## gaseous CoO(OH)2, name: dihydroxooxocobalt
ωB97M-V without VV10//ωB97X-D3(BJ) results
dipole moment: 0.33 D

## gaseous GaMe(NiPr2), name: (diisopropylamido)(methyl)gallium
ωB97M-V without VV10//ωB97X-D3(BJ) results
dipole moment: 0.57 D